Computed values

WSi₇Se₈S₇F in P1 by r2SCAN+rVV10 => formation energy -0.6 eV per atom
Bi₄Sn₆AlTi₂₁Cs in Amm2 by r2SCAN+rVV10 => net magnetic moment μ 0.0 μB/atom
SnMg₂SiP₄ in I4̄, (110) facet by r2SCAN+rVV10 => specific surface energy 1.0 J m⁻²
Cu₅NaS₃ in Cmcm by HSE06 => calculated minimum vertical gap between the valence and conduction bands 1.75 eV; vs expt.: Cu5NaS3 (P6322): optical gap 0.49 eV (hydrothermally synthesised, diffuse reflectance)
RhRu₃ in Amm2, (031) facet by r2SCAN => specific surface energy 3.0 J m⁻²
LiAsO₃ in C2/m by PBEsol => formation energy -1.5 eV per atom
Ti₇ScNiLu₁₅O₄₀ in P1 by r2SCAN => mass density 6.99 g cm⁻³, formation energy ΔE_cp relative to the most competing phases 91 meV/atom, E_coh 6.93 eV per atom
YCsSe₂ in R3̄m by the study of doping limits (r2SCAN+rVV10, against HSE06's band edges) => p-type pinning level E_pin − E_VBM -0.53 eV, n-type Fermi-level limit below E_C -1.08 eV
PtLaAs in P6₃/mmc, neutral La monovacancy by r2SCAN => total magnetic moment change ΔM upon vacancy formation 0.00 μ_B
Sn₄Cu₅ in C2/m by r2SCAN => compression modulus 95 GPa
Cr₄Gd₄SiO₂₀ in I4₁/a by r2SCAN => elastic shear modulus 47 GPa, Young's modulus of elasticity 124 GPa
Re₂Mo₃W₃Si₁₆ in Pmmm, interstitial H atom by r2SCAN => E_bind (single H interstitial) -1.91 eV, volume change on inserting one H atom 3.8 Å³, change in the cell's net magnetic moment due to a single hydrogen interstitial 0.00 μ_B